one V atom on free-standing pristine monolayer 1H-NbS2, at the transition state for passing through by rev-vdW-DF2 -> deformation energy of the sheet 4.74 eV
isolated Pb atom on a suspended pristine 1H-MoTe₂ monolayer, at the transition state for passing through by r2SCAN+rVV10 -> deformation energy of the sheet 4.87 eV
one sodium atom on an unsupported 1T-phase PtS₂ monolayer with one sulfur vacancy on the upper side, at the transition state for passing through by r2SCAN+rVV10 -> deformation energy of the sheet 3.84 eV
isolated Mo atom on a suspended pristine 1H-TaS₂ monolayer, at the transition state for passing through by rev-vdW-DF2 -> deformation energy of the sheet 5.71 eV
one rhenium atom on an unsupported 1T-phase PtSe₂ monolayer with one selenium vacancy on the upper side, at the transition state for passing through by r2SCAN+rVV10 -> deformation energy of the sheet 3.52 eV
one Zn atom on free-standing monolayer 1H-TaS2 with one Ta vacancy, at the transition state for passing through by rev-vdW-DF2 -> deformation energy of the sheet 0.95 eV
Ag single atom on freestanding 1H-MoS₂ (monolayer) with a 21.8° tilt grain boundary of 5-7 dislocation cores and S-S bonds, at the transition state for passing through by r2SCAN+rVV10 (remark: the path didn't fully converge) -> deformation energy of the sheet 2.33 eV
single K atom on freestanding 1H-MoS₂ monolayer with an S divacancy formed by removing the top and bottom S atoms of one column, at the transition state for passing through by r2SCAN+rVV10 -> deformation energy of the sheet 4.91 eV
one Cr atom on a freestanding ML h-BN membrane with a double-vacancy (DV) defect, at the transition state for passing through by r2SCAN+rVV10 -> deformation energy of the sheet 0.96 eV
lone lithium (Li) atom on free-standing pristine monolayer 1H-MoS₂, lattice stretched 4% in both in-plane directions, at the transition state for passing through by r2SCAN+rVV10 -> deformation energy of the sheet 2.35 eV
one Pd atom on substrate-free monolayer 1H-WSe₂ with a W-centred vacancy including three of its first-shell Se atoms (cut from the top face), at the transition state for passing through by r2SCAN+rVV10 -> deformation energy of the sheet 0.35 eV
1H-WSe₂ monolayer, free-standing, with one top-side Se point vacancy and one Cd atom, at the transition state for passing through by r2SCAN+rVV10 -> deformation energy of the sheet 5.84 eV
Ga adatom on suspended single-layer 1H-MoS₂ with a single Nb_Mo substitution, at the transition state for passing through by r2SCAN+rVV10 -> deformation energy of the sheet 6.36 eV
one silver atom on an unsupported 1T-phase PtS₂ monolayer with one sulfur vacancy on the upper side, at the transition state for passing through by r2SCAN+rVV10 -> deformation energy of the sheet 4.92 eV
lone Mo atom on a substrate-free pristine 1T-TiS₂ single layer, at the transition state for passing through by r2SCAN+rVV10 -> deformation energy of the sheet 5.06 eV
one Ni atom on free-standing pristine monolayer 1T-PtSe2, at the transition state for passing through by r2SCAN+rVV10 -> deformation energy of the sheet 3.71 eV
single Zr atom on freestanding 1H-MoSe₂ monolayer with an Se divacancy formed by removing the top and bottom Se atoms of one column, at the transition state for passing through by r2SCAN+rVV10 -> deformation energy of the sheet 3.41 eV
single Mo atom on Se-deficient freestanding monolayer 1H-WSe₂, two neighbouring Se atoms removed from the top surface, at the transition state for passing through by r2SCAN+rVV10 (remark: the top is a crossing of two electronic states) -> deformation energy of the sheet 2.06 eV
one Zn atom on free-standing monolayer 1H-WSe2 with one Se vacancy in the upper face, at the transition state for passing through by r2SCAN+rVV10 -> deformation energy of the sheet 5.03 eV
single In atom on suspended h-BN monolayer with a tetravacancy centred on one N whose 6 edge atoms are substituted by O, at the transition state for passing through by r2SCAN+rVV10 -> deformation energy of the sheet 0.20 eV
isolated Y atom on a suspended pristine 1H-MoSe₂ monolayer, at the transition state for passing through by r2SCAN+rVV10 -> deformation energy of the sheet 6.87 eV
one In atom on free-standing pristine monolayer 1H-MoSe2, at the transition state for passing through by r2SCAN+rVV10 -> deformation energy of the sheet 6.30 eV
one Ag adatom on free-standing monolayer h-BN with a four-atom hole (one N and its three neighbours) whose 6 rim atoms each carry one H, at the transition state for passing through by r2SCAN+rVV10 -> deformation energy of the sheet 0.60 eV
Ta adatom on free-standing 1H-MoSe₂ monolayer with a MoSe_6 vacancy, one Mo removed with all six nearest Se, at the transition state for passing through by r2SCAN+rVV10 -> deformation energy of the sheet 1.57 eV
one Cr atom on free-standing monolayer 1H-WS2 with O in place of one S of the upper face, at the transition state for passing through by r2SCAN+rVV10 (remark: the path crosses beside the opening) -> deformation energy of the sheet 5.09 eV
lone Re atom on a substrate-free pristine 1T-ZrS₂ single layer, at the transition state for passing through by r2SCAN+rVV10 -> deformation energy of the sheet 4.34 eV
one Nb adatom on free-standing graphene with a V2(H)4 divacancy, i.e. one H bonded to each of the 4 rim atoms, at the transition state for passing through by r2SCAN+rVV10 -> deformation energy of the sheet 8.59 eV
one Y atom on unsupported 1T-PtSe₂ monolayer with one missing Pt atom, at the transition state for passing through by r2SCAN+rVV10 -> deformation energy of the sheet 3.91 eV
one Sb atom on free-standing monolayer h-BN with a Stone-Wales defect, at the transition state for passing through by r2SCAN+rVV10 (remark: the atom heals the defect) -> deformation energy of the sheet 5.81 eV
single Ta atom on freestanding 1H-NbS₂ monolayer with an S divacancy formed by removing the top and bottom S atoms of one column, at the transition state for passing through by rev-vdW-DF2 -> deformation energy of the sheet 2.61 eV
one Na adatom on freestanding perfect h-BN monolayer with the in-plane lattice expanded by 4% biaxially, at the transition state for passing through by r2SCAN+rVV10 -> deformation energy of the sheet 10.38 eV
one He atom on free-standing graphene with a single C vacancy, at the transition state for passing through by r2SCAN+rVV10 -> deformation energy of the sheet 0.50 eV, net spin moment 0.00 μB